{"formula": "rutile-type CaBr2", "sg": "P42/mnm", "case": "(001) surface, 11.0 Å film", "xc": "GGA-PBE", "electron affinity (EA) [eV]": 2.18}